Simulation summary

r2SCAN+rVV10 predicts that the band of the symmetric C-H stretch of CH3 bonded to N (one mode per cell) at the reacting site after the step O-H* + (O)2Hf(NEtMe)2* → (O)3Hf(NEtMe)* + HNEtMe (earlier: Hf(NEtMe)4 binds at O-H and loses NEtMe as HNEtMe, then the grafted group loses NEtMe as HNEtMe to another O-H) on amorphous SiO2 with a surface OH density of 4.1 nm⁻² (1.5 nm² surface cell) (remark: one small patch, and a learned potential made the glass; the product may have lower forms) has an average length of the bonds undergoing the stretching vibration of 1.097 Å and a Cartesian spring constant between the bonded atoms along the internuclear axis of 28.4 eV/Å².